First-principles data

Q: What does r2SCAN-D4//ωB97X-D3(BJ) give for dissociative ionization of gaseous ZrOI2 into ZrI2 + O⁺ + 2 e⁻ by electron impact (remark: not checked against measurements)?
A: The thermochemical threshold at 0 K is 21.30 eV.